## initially bare diamond(100), with symmetric dimers (2×1), after adsorbing 4.0 HF per nm², in-plane supercell area: 1.01 nm2
r2SCAN+rVV10 results
remark: r2SCAN+rVV10's magnetism here may be an artefact
Q$_{Bader}$ (mean, before modification) of surface C that ends up bonded to 1 added F: -0.04 e
mean QTAIM (Bader) atomic charge of surface C in the modified surface, 1 added F attached: 0.60 e
initial mean bond distance to back-bonded C neighbours, intact bonds, for surface C that takes up 1 added F: 1.470 Å
mean C–C back-bond length after modification, intact back bonds of surface C bonded to 1 added F: 1.556 Å

## monoclinic ZrO2 (P21/c), Al on Zr's site next to Ta on Zr's site, charge +1, spin 1/2, about C1 symmetry, nucleus: Al with 6 O at 1.85 to 2.07 Å, part of the defect, 2.07 Å from the atom with the most spin
r2SCAN on HSE06 geometries results
remark: a lower, rearranged state exists; the isotropic part lacks core polarization
isotropic hyperfine parameter a for ²⁷Al: -17.3 MHz
²⁷Al anisotropic hyperfine constant b (A∥ = a + 2b): 0.71 MHz

## gaseous MgCp2(NH3), name: amminebis(cyclopentadienyl)magnesium
ωB97M-V//ωB97X-D3(BJ) results
E(cation, optimized) − E(cation, neutral geometry): -0.35 eV

## gaseous SiMe(OH)2, name: dihydroxo(methyl)silicon
G0W0@ωB97X-D3(BJ)//ωB97X-D3(BJ) results
remark: not checked against measurements
vertical ionization energy from occupied level 7 (counted from the HOMO, degenerate levels as one): 13.1 eV
vertical ionization energy from occupied level 8 (counted from the HOMO, degenerate levels as one): 13.8 eV
vertical ionization energy from occupied level 9 (counted from the HOMO, degenerate levels as one): 14.0 eV
vertical ionization energy from occupied level 10 (counted from the HOMO, degenerate levels as one): 14.2 eV
vertical ionization energy from occupied level 11 (counted from the HOMO, degenerate levels as one): 14.5 eV
vertical ionization energy from occupied level 12 (counted from the HOMO, degenerate levels as one): 14.6 eV

## non-crystalline In–Ga–Zn oxide with [In]:[Ga]:[Zn] = 1:3:2, Ga atom (bonded to 4 O at 1.83 to 1.94 Å), undefected host, quenched structure no. 6
LAK on r2SCAN geometries results
remark: such values missed their lab check; a learned potential made the glass
⁷¹Ga NMR quadrupolar coupling parameter C_Q: 21.6 MHz

## indium gallium zinc oxide (P2/m), point defect F$_{\mathrm{i}}$, Ga and Zn ordered in rows, charge +2, spin 3/2, about Cs symmetry, nucleus: In with 6 O at 2.14 to 2.25 Å, 7.38 Å from the atom with the most spin, mean of 2 alike
DFT-HSE06 results
remark: the isotropic part lacks core polarization
Fermi contact hyperfine parameter a of ¹¹⁵In: -4.24 MHz
¹¹⁵In anisotropic HF coupling A$_{aniso}$ (A∥ = A$_{iso}$ + 2A_aniso): 0.07 MHz

## a free-standing (0001) film of 6 cation layers cut from wurtzite (P63mc) AlN, 2×2 cell, with 1 × (N³⁻ added on the positive face and N³⁻ taken off on the negative face) per 33 Å² cell
r2SCAN on r2SCAN+rVV10 geometries results
remark: not checked against measurements; unsure, as the film's gap is nearly or fully closed in r2SCAN+rVV10; the bare film is only metastable
ΔE per added surface charge pair vs. the bare slab (ΔE < 0 is favorable): -1.781 eV

## 4H-carborundum (P6$_3$mc), Cl$_{\mathrm{C}}$-Ga$_{\mathrm{Si}}$ complex, 4H polytype, charge 0, on the Si site with 4 C at 1.89 to 1.90 Å and the C site with 4 Si at 1.88 to 1.90 Å, atom: Ga with 3 C at 1.93 to 1.94 Å and 1 Cl at 2.35 Å, part of the defect
PBEsol ΔSCF on r2SCAN geometries results
remark: such values missed their lab check, which had only other elements
Ga 2p BE shift referenced to the gallium-on-silicon defect with charge -1: 1.31 eV

## interstitial hydrogen in amorphous indium tin oxide (In:Sn = 9:1), sample-averaged, E$_F$ = CBM, ½H$_2$ reference
DD-PBE0 results
remark: a learned potential made the glass; not checked against measurements
formation energy E^f[X^q] of the lowest-energy site, q = +1: -1.34 eV
formation energy of the charge -1 defect at its most stable site, with only hydrides counted in the -1 state: 1.07 eV

## hydroxylated α-Al$_2$O$_3$(0001) surface bearing 15.3 bridging OH per nm², reaction O-H* + (O)2InMe* → (O)3In* + CH4 (later ligand exchange; following O-H* + InMe3 → O-InMe2* + CH4 and then O-H* + O-InMe2* → (O)2InMe* + CH4; the grafted In is bonded to two O and one OH of the surface), computational cell spanning 1.37 nm^2
HSE06-D3(BJ)//r2SCAN+rVV10 results
remark: not checked against measurements
energy of reaction including desorption of the gaseous product: 1.43 eV
reaction energy excluding product desorption: 1.15 eV
desorption energy of the gas-phase product: 0.28 eV

## adsorbed Pt monomer on Ta(110) stretched biaxially by 3%
transition-state theory on r2SCAN+rVV10 results
remark: not checked against measurements; the program warned about an electronic state
single-path hopping rate in the most favorable direction at 25 °C: 1.4 s⁻¹
single-path hopping rate in the most favorable direction at 100 °C: 340 s⁻¹
single-path hopping rate in the most favorable direction at 250 °C: 180000 s⁻¹
single-path hopping rate in the most favorable direction at 400 °C: 5.6e+06 s⁻¹

## amorphous In-Ga-O with In:Ga = 1:5, O atom (bonded to 1 In and 2 Ga; 2.52 Å from the defect) at an O vacancy holding one H (charge -1; as H on metal; the missing O was bonded to 1 In and 2 Ga; nearest metals Ga at 1.3 Å, Ga at 1.8 Å, In at 2.4 Å, Ga at 3.1 Å and Ga at 3.6 Å)
DFT-r2SCAN results
remark: not checked against measurements; a learned potential made the glass; the structure isn't a minimum in HSE06; it may ionize in a larger cell; metals trap two of the electrons, and in HSE06 such forms are almost never as stable as charge +1; without the cell's charged background, about 0.2 eV higher per unit of positive charge; with the core hole its sign may differ
O 1s BE shift (initial state only) vs. mean O BE of the defect-free film: -0.99 eV
initial-state contribution to the O 1s binding energy shift, referenced to the same atom with no defect present: -0.24 eV

## zinc interstitial close to the amorphous Al$_2$O$_3$/amorphous InGa$_3$Zn$_2$O$_8$ interface, 4.8 Å into the amorphous Al2O3 from interface 2, bonded to 4 O at charge +2
DFT-HSE06 results
remark: one site in one model
integrated spin density in charge state +2: 0.00 Bohr magnetons
d$_{min}$ of the Zn atom (bond to O, q = +2): 1.903 Å
Q(Zn) from IAO analysis, charge state +2: 1.56 e

## amorphous Ga-Zn oxide (Ga:Zn = 2:1), O atom (neighbours Ga at 1.83 Å (which has 4 O), Ga at 1.85 Å (4 O), Zn at 1.96 Å (4 O)), defect-free, quenched sample 8, 1 eV broadening, energy scale calibrated to ZnO's measured peak
LAK with a full core hole on r2SCAN geometries results
remark: not checked against measurements; a learned potential made the glass
O K-edge peak absorption cross section (single peak): 1.07 Mb

## nickel monosilicide (Pnma), randomly distributed Ti_Ni substitutional defects, concentration 24% on the nickel sublattice, 12.0 per 100 sites overall
DFT-PBEsol results
remark: the lattice partly rebuilt itself on relaxing; a cell changed shape, which a film might not allow
minimum Ti–Ti nearest-neighbor distance: 2.61 Å
minimum interatomic distance r$_{min}$ for Ti-Ni pairs: 2.47 Å
minimum interatomic distance r$_{min}$ for Ti-Si pairs: 2.39 Å
minimum Ni–Ni nearest-neighbor distance: 2.40 Å
minimum interatomic distance r$_{min}$ for Ni-Si pairs: 2.17 Å
minimum Si–Si nearest-neighbor distance: 2.37 Å

## β-Si$_3$N$_4$(10$\bar{1}$0) with 4.5 NH$_2$/nm² and 4.5 NH/nm², band of the antisymmetric C-H stretch of CH3 bonded to N (the 2nd highest in wavenumber of 3 such; 4 modes per cell) at the reacting site after the step N-H* + Hf(NMe2)4 → N-Hf(NMe2)3* + HNMe2, slab model with a cell area of 1.3 nm²
r2SCAN+rVV10 results
remark: such values missed their lab check in r2SCAN+rVV10; the product may have lower forms
intensity-weighted centroid of the harmonic frequencies: 2947 1/cm
band position with Morse anharmonic correction: 2817 1/cm
harmonic vibrational frequency upon H-to-D isotopic substitution: 2181 1/cm